First-principles data

DD-PBE0 on HSE06 geometries run on h-boron nitride, boron–magnesium complex (B(N)–Mg(B)), at the measured lattice, charge 0, spin 1/2, about C1 symmetry, nucleus: Mg with 3 N at 1.92 to 2.15 Å, part of the defect, 2.28 Å from the atom with the most spin finished: ²⁵Mg quadrupolar coupling constant CQ = 19.8 MHz, Voronoi spin population of the atom = 0.074 electrons
DD-PBE0 on HSE06 geometries run on β-gallium oxide (C2/m, monoclinic), magnesium–nitrogen complex (Mg(Ga)–N(O)), charge +3, spin 1/2, on the O site with 3 Ga at a mean 1.91 Å and the Ga site with 6 O at a mean 2.00 Å, about C1 symmetry, nucleus: Mg with 5 O at 1.93 to 2.17 Å, part of the defect, 2.62 Å from the atom with the most spin (remark: the sign means little, as η is near 1) finished: ²⁵Mg quadrupolar coupling constant CQ = -12.3 MHz
PBEsol on HSE06 geometries run on magnesium oxide, lithium–nitrogen complex (Li(Mg)–N(O)), charge -1, spin 1/2, about C4v symmetry, nucleus: Mg with 5 O at 2.06 to 2.11 Å and 1 N at 2.14 Å, 2.14 Å from the atom with the most spin finished: ²⁵Mg quadrupolar coupling constant CQ = 1.27 MHz, Voronoi spin population of the atom = 0.044 electrons
DD-PBE0 on HSE06 geometries run on aluminum nitride, hafnium–magnesium complex (Hf(Al)–Mg(Al)), charge +1, spin 1/2, about Cs symmetry, nucleus: Mg with 4 N at 1.99 to 2.18 Å, part of the defect, 2.18 Å from the atom with the most spin finished: ²⁵Mg quadrupolar coupling constant CQ = 18.9 MHz, Voronoi spin population of the atom = 0.028 electrons